Calculated properties

When SrCaSi (Pnma) is calculated with hybrid DFT (HSE06), the HSE06 integrated intensity of the strongest infrared band is 468 km/mol per formula unit, the summed intensity of all IR-active modes per unit volume with the HSE06 hybrid functional is 21.75 km/mol per Å³, the HSE06-calculated ratio of the strongest infrared line's strength to the summed strength of all lines is 24 % and the ω_max(Γ) in HSE06 without LO-TO splitting is 243 cm^-1.